Calculations on silicon-doped HfO2 in the polar Pca2_1 phase, Si on 6.25% of cation sites ((001)-oriented film, ε = -2% (biaxial), one Hf30Si2O64 special quasirandom structure, monodomain, x1 along the long cell axis, x3 along P referenced to fluorite) with DFT (PBEsol) (remark: not checked against measurements) yield an elastic constant C44 of 88 GPa, an elastic constant C55 of 73 GPa and an elastic constant C66 of 125 GPa.
Calculations on polar orthorhombic (Pca21) ZrO2 with Ga on 12.5% of the cation sites and compensating vacancies on 3.12% of the O sites ((001)-oriented film, ε = 0% (biaxial), one Zr28Ga4O62 special quasirandom structure, monodomain, x1 along the long cell axis, x3 along P referenced to fluorite) with DFT (PBEsol) (remark: not checked against measurements; the polar phase is strongly distorted) yield an elastic constant C44 of 60 GPa, an elastic constant C55 of 44 GPa and an elastic constant C66 of 58 GPa.
With DFT (r2SCAN), we obtain for polar orthorhombic (Pca21) HfO2 with Gd on 6.25% of the cation sites and compensating vacancies on 1.56% of the O sites ((111)-oriented film, ε = -2% (biaxial), one Hf30Gd2O63 special quasirandom structure, monodomain, x1 along the long cell axis, x3 along P referenced to fluorite) (remark: not checked against measurements) an elastic constant C44 of 92 GPa, an elastic constant C55 of 87 GPa and an elastic constant C66 of 127 GPa.
Calculations on layer-doped Pca21 HfO2 (Al cation fraction 12.5%, adjacent cation planes parallel to the ab plane filled in succession, charge compensated by vacancies on 3.12% of the O sublattice) (zero stress, Hf28Al4O62 supercell, single domain, axis 1 ∥ long axis, axis 3 ∥ P (fluorite reference)) with DFT (LDA) (remark: not checked against measurements) yield an elastic constant C44 of 68 GPa, an elastic constant C55 of 56 GPa and an elastic constant C66 of 111 GPa.
Calculations on polar orthorhombic (Pca21) Hf0.5Zr0.5O2 with Sm on 12.5% of the cation sites and compensating vacancies on 3.12% of the O sites (cell and ions relaxed to zero stress, single Hf14Zr14Sm4O62 SQS cell, single-domain state, 1 along the long axis, 3 along P measured from the fluorite phase) with DFT (LDA) (remark: not checked against measurements; the polar phase is strongly distorted) yield an elastic constant C44 of 62 GPa, an elastic constant C55 of 67 GPa and an elastic constant C66 of 84 GPa.
Calculations on cerium-doped Hf0.5Zr0.5O2 in the polar Pca2_1 phase, Ce on 6.25% of cation sites ((001)-oriented film, ε = -3% (biaxial), one Hf15Zr15Ce2O64 special quasirandom structure, monodomain, x1 along the long cell axis, x3 along P referenced to fluorite) with DFT (PBEsol) (remark: not checked against measurements) yield an elastic constant C44 of 87 GPa, an elastic constant C55 of 97 GPa and an elastic constant C66 of 145 GPa.
With DFT (PBEsol), we obtain for polar orthorhombic (Pca21) ZrO2 with In on 6.25% of the cation sites and compensating vacancies on 1.56% of the O sites ((111) film at 0% biaxial strain, one quasi-random Zr30In2O63 cell, single domain, axis 1 the long one and 3 along the polarization as counted from fluorite) (remark: not checked against measurements) an elastic constant C44 of 76 GPa, an elastic constant C55 of 75 GPa and an elastic constant C66 of 106 GPa.
With DFT (PBEsol), we obtain for polar orthorhombic (Pca21) ZrO2 with La on 3.12% of the cation sites and Ta on 3.12% of the cation sites (cell and ions relaxed to zero stress, single Zr30LaTaO64 SQS cell, single-domain state, 1 along the long axis, 3 along P measured from the fluorite phase) (remark: not checked against measurements) an elastic constant C44 of 80 GPa, an elastic constant C55 of 80 GPa and an elastic constant C66 of 116 GPa.
Calculations on HfO2:(Ta,N) in the polar Pca2₁ phase, 3.12% cation-site Ta and 1.56% anion-site N (cell and ions relaxed to zero stress, single Hf31TaO63N SQS cell, single-domain state, 1 along the long axis, 3 along P measured from the fluorite phase) with DFT (PBEsol) (remark: not checked against measurements) yield an elastic constant C44 of 91 GPa, an elastic constant C55 of 93 GPa and an elastic constant C66 of 134 GPa.
With DFT (r2SCAN), we obtain for Al-doped polar orthorhombic (Pca2_1) ZrO2 with Al on 6.25% of cation sites, compensating vacancies on 1.56% and uncompensated vacancies on 3.12% of the O sites (cell and ions relaxed to zero stress, single Zr30Al2O61 SQS cell, single-domain state, 1 along the long axis, 3 along P measured from the fluorite phase) (remark: not checked against measurements) an elastic constant C44 of 71 GPa, an elastic constant C55 of 58 GPa and an elastic constant C66 of 94 GPa.
Calculations on polar orthorhombic (Pca21) Hf0.5Zr0.5O2 with Ca on 6.25% of the cation sites and compensating vacancies on 3.12% of the O sites (cell and ions relaxed to zero stress, single Hf15Zr15Ca2O62 SQS cell, single-domain state, 1 along the long axis, 3 along P measured from the fluorite phase) with hybrid DFT (HSE06) (remark: not checked against measurements) yield an elastic constant C44 of 85 GPa, an elastic constant C55 of 71 GPa and an elastic constant C66 of 104 GPa.
With DFT (PBEsol), we obtain for polar orthorhombic (Pca21) HfO2 with Ta on 12.5% of the cation sites and compensating vacancies on 3.12% of the cation sites (stress-free, one quasi-random Hf27Ta4O64 cell, single domain, axis 1 the long one and 3 along the polarization as counted from fluorite) (remark: not checked against measurements) an elastic constant C44 of 82 GPa, an elastic constant C55 of 88 GPa and an elastic constant C66 of 126 GPa.
Calculations on polar orthorhombic (Pca21) ZrO2 with Sc on 6.25% of the cation sites and Mo on 3.12% of the cation sites (cell and ions relaxed to zero stress, single Zr29Sc2MoO64 SQS cell, single-domain state, 1 along the long axis, 3 along P measured from the fluorite phase) with hybrid DFT (HSE06) (remark: not checked against measurements) yield an elastic constant C44 of 82 GPa, an elastic constant C55 of 66 GPa and an elastic constant C66 of 106 GPa.
Calculations on polar orthorhombic (Pca21) ZrO2 with Ba on 6.25% of the cation sites and compensating vacancies on 3.12% of the O sites (cell and ions relaxed to zero stress, single Zr30Ba2O62 SQS cell, single-domain state, 1 along the long axis, 3 along P measured from the fluorite phase) with r2SCAN+rVV10 (remark: not checked against measurements) yield an elastic constant C44 of 82 GPa, an elastic constant C55 of 75 GPa and an elastic constant C66 of 99 GPa.
Calculations on Pca2_1 Hf0.5Zr0.5O2:Sn with 6.25% Sn on the cation sublattice and 1.56% uncompensated O vacancies on the O sublattice (cell and ions relaxed to zero stress, single Hf15Zr15Sn2O63 SQS cell, single-domain state, 1 along the long axis, 3 along P measured from the fluorite phase) with DFT (PBEsol) (remark: not checked against measurements) yield an elastic constant C44 of 81 GPa, an elastic constant C55 of 80 GPa and an elastic constant C66 of 114 GPa.
Calculations on polar orthorhombic (Pca21) Hf0.5Zr0.5O2 with Al on 6.25% of the cation sites and compensating vacancies on 1.56% of the O sites ((001)-oriented film, ε = -3% (biaxial), one Hf15Zr15Al2O63 special quasirandom structure, monodomain, x1 along the long cell axis, x3 along P referenced to fluorite) with r2SCAN+rVV10 (remark: not checked against measurements) yield an elastic constant C44 of 79 GPa, an elastic constant C55 of 85 GPa and an elastic constant C66 of 133 GPa.
With r2SCAN+rVV10, we obtain for oxygen-deficient ferroelectric o-phase Hf0.25Zr0.75O2 (Pca2_1), uncompensated, O-site vacancy fraction 4.69% (cell and ions relaxed to zero stress, single Zr24Hf8O61 SQS cell, single-domain state, 1 along the long axis, 3 along P measured from the fluorite phase) (remark: not checked against measurements) an elastic constant C44 of 89 GPa, an elastic constant C55 of 92 GPa and an elastic constant C66 of 130 GPa.
Calculations on polar orthorhombic (Pca21) HfO2 with Sr on 6.25% of the cation sites and compensating vacancies on 3.12% of the O sites ((111)-oriented film, ε = -2% (biaxial), one Hf30Sr2O62 special quasirandom structure, monodomain, x1 along the long cell axis, x3 along P referenced to fluorite) with DFT (LDA) (remark: not checked against measurements) yield an elastic constant C44 of 85 GPa, an elastic constant C55 of 83 GPa and an elastic constant C66 of 106 GPa.
Calculations on polar orthorhombic (Pca21) HfO2 with Y on 6.25% of the cation sites and Ta on 6.25% of the cation sites (cell and ions relaxed to zero stress, single Hf28Y2Ta2O64 SQS cell, single-domain state, 1 along the long axis, 3 along P measured from the fluorite phase) with hybrid DFT (HSE06) (remark: not checked against measurements) yield an elastic constant C44 of 96 GPa, an elastic constant C55 of 88 GPa and an elastic constant C66 of 131 GPa.
With DFT (PBEsol), we obtain for polar orthorhombic (Pca21) Hf0.5Zr0.5O2 with La on 6.25% of the cation sites and Ta on 6.25% of the cation sites ((001) film at 0% biaxial strain, one quasi-random Hf14Zr14La2Ta2O64 cell, single domain, axis 1 the long one and 3 along the polarization as counted from fluorite) (remark: not checked against measurements) an elastic constant C44 of 81 GPa, an elastic constant C55 of 79 GPa and an elastic constant C66 of 116 GPa.
With r2SCAN+rVV10, we obtain for cerium-doped Hf0.5Zr0.5O2 in the polar Pca2_1 phase, Ce on 6.25% of cation sites (cell and ions relaxed to zero stress, single Hf15Zr15Ce2O64 SQS cell, single-domain state, 1 along the long axis, 3 along P measured from the fluorite phase) (remark: not checked against measurements) an elastic constant C44 of 90 GPa, an elastic constant C55 of 89 GPa and an elastic constant C66 of 126 GPa.
Calculations on polar orthorhombic (Pca21) ZrO2 with In on 12.5% of the cation sites and Nb on 12.5% of the cation sites (stress-free, one quasi-random Zr24In4Nb4O64 cell, single domain, axis 1 the long one and 3 along the polarization as counted from fluorite) with hybrid DFT (HSE06) (remark: not checked against measurements) yield an elastic constant C44 of 81 GPa, an elastic constant C55 of 62 GPa and an elastic constant C66 of 104 GPa.
With r2SCAN+rVV10, we obtain for Y–Sc co-doped polar o-phase ZrO2 (Pca2_1) with Y on 6.25% and Sc on 6.25% of cation sites, compensated by vacancies on 3.12% of O sites (cell and ions relaxed to zero stress, single Zr28Y2Sc2O62 SQS cell, single-domain state, 1 along the long axis, 3 along P measured from the fluorite phase) (remark: not checked against measurements; a more distorted form of the stress-free polar phase is lower) an elastic constant C44 of 71 GPa, an elastic constant C55 of 66 GPa and an elastic constant C66 of 97 GPa.
Calculations on polar orthorhombic (Pca21) ZrO2 with La on 6.25% of the cation sites and compensating vacancies on 1.56% of the O sites ((001) film at +1% biaxial strain, one quasi-random Zr30La2O63 cell, single domain, axis 1 the long one and 3 along the polarization as counted from fluorite) with DFT (LDA) (remark: not checked against measurements) yield an elastic constant C44 of 80 GPa, an elastic constant C55 of 75 GPa and an elastic constant C66 of 102 GPa.
Calculations on polar orthorhombic (Pca21) Hf0.5Zr0.5O2 with N on 3.12% of the anion sites and compensating vacancies on 1.56% of the O sites (stress-free, one quasi-random Hf16Zr16O61N2 cell, single domain, axis 1 the long one and 3 along the polarization as counted from fluorite) with hybrid DFT (HSE06) (remark: not checked against measurements) yield an elastic constant C44 of 89 GPa, an elastic constant C55 of 84 GPa and an elastic constant C66 of 120 GPa.
With r2SCAN+rVV10, we obtain for polar orthorhombic (Pca21) Hf0.5Zr0.5O2 with Y on 12.5% of the cation sites and W on 6.25% of the cation sites (cell and ions relaxed to zero stress, single Hf13Zr13Y4W2O64 SQS cell, single-domain state, 1 along the long axis, 3 along P measured from the fluorite phase) (remark: not checked against measurements) an elastic constant C44 of 84 GPa, an elastic constant C55 of 77 GPa and an elastic constant C66 of 112 GPa.
With DFT (r2SCAN), we obtain for polar orthorhombic (Pca21) Hf0.5Zr0.5O2 with Y on 6.25% of the cation sites and compensating vacancies on 1.56% of the O sites ((001) film at +1% biaxial strain, one quasi-random Hf15Zr15Y2O63 cell, single domain, axis 1 the long one and 3 along the polarization as counted from fluorite) (remark: not checked against measurements) an elastic constant C44 of 83 GPa, an elastic constant C55 of 68 GPa and an elastic constant C66 of 103 GPa.
With DFT (PBEsol), we obtain for polar orthorhombic (Pca21) Hf0.5Zr0.5O2 with Ni on 6.25% of the cation sites and compensating vacancies on 3.12% of the O sites (cell and ions relaxed to zero stress, single Hf15Zr15Ni2O62 SQS cell, single-domain state, 1 along the long axis, 3 along P measured from the fluorite phase) (remark: not checked against measurements) an elastic constant C44 of 72 GPa, an elastic constant C55 of 74 GPa and an elastic constant C66 of 99 GPa.
With r2SCAN+rVV10, we obtain for polar orthorhombic (Pca21) HfO2 with Tb on 12.5% of the cation sites and compensating vacancies on 3.12% of the O sites (stress-free, one quasi-random Hf28Tb4O62 cell, single domain, axis 1 the long one and 3 along the polarization as counted from fluorite) (remark: not checked against measurements) an elastic constant C44 of 80 GPa, an elastic constant C55 of 59 GPa and an elastic constant C66 of 106 GPa.
With DFT (r2SCAN), we obtain for polar orthorhombic (Pca21) Hf0.25Zr0.75O2 with uncompensated vacancies on 1.56% of the O sites (stress-free, one quasi-random Zr24Hf8O63 cell, single domain, axis 1 the long one and 3 along the polarization as counted from fluorite) (remark: not checked against measurements) an elastic constant C44 of 88 GPa, an elastic constant C55 of 86 GPa and an elastic constant C66 of 125 GPa.
With DFT (LDA), we obtain for polar orthorhombic (Pca21) ZrO2 with Ga on 6.25% of the cation sites and compensating vacancies on 1.56% of the O sites (cell and ions relaxed to zero stress, single Zr30Ga2O63 SQS cell, single-domain state, 1 along the long axis, 3 along P measured from the fluorite phase) (remark: not checked against measurements) an elastic constant C44 of 68 GPa, an elastic constant C55 of 63 GPa and an elastic constant C66 of 103 GPa.
With r2SCAN+rVV10, we obtain for polar orthorhombic (Pca21) HfO2 with Sc on 6.25% of the cation sites and compensating vacancies on 1.56% of the O sites ((111)-oriented film, ε = -1% (biaxial), one Hf30Sc2O63 special quasirandom structure, monodomain, x1 along the long cell axis, x3 along P referenced to fluorite) (remark: not checked against measurements) an elastic constant C44 of 94 GPa, an elastic constant C55 of 97 GPa and an elastic constant C66 of 135 GPa.